First-principles data

Within r2SCAN+rVV10, polar Pca2₁ HfO2 containing Na on 6.25% of cation sites together with compensating O-site vacancies on 4.69% of O sites (zero external stress, one Hf30Na2O61 SQS supercell, one domain, index 1 for the long axis and 3 for the polar axis, pointing along P relative to fluorite) (remark: not checked against measurements) is found to have a piezoelectric charge coefficient (d31) of 6.0 pm/V, a piezoelectric charge coefficient (d32) of -4.8 pm/V, a piezoelectric charge coefficient (d15) of 4.1 pm/V and a piezoelectric charge coefficient (d24) of 12.0 pm/V.